Within r2SCAN+U, Nd2NiO4 [P42/ncm] is found to have a frequency of the highest phonon mode of 706 cm^-1, a DOS-weighted average phonon frequency ω_av of 291 cm^-1, a Debye temp. (from avg. phonon frequency) of 559 K, a maximum phonon gap width Δω_max of 18 cm^-1, a vibrational zero-point energy of 54.2 meV per atom and a constant-volume specific heat (Cv, 298 K) of 0.352 kJ/(kg K). Ni₅Ge₃ [C2/c] was studied in r2SCAN, where its frequency of the highest phonon mode equals 321 cm^-1, its DOS-weighted average phonon frequency ω_av equals 180 cm^-1, its Debye temp. (from avg. phonon frequency) equals 345 K, its maximum phonon gap width Δω_max equals 0 cm^-1, its vibrational zero-point energy equals 33.4 meV per atom and its constant-volume specific heat (Cv, 298 K) equals 0.364 kJ/(kg K).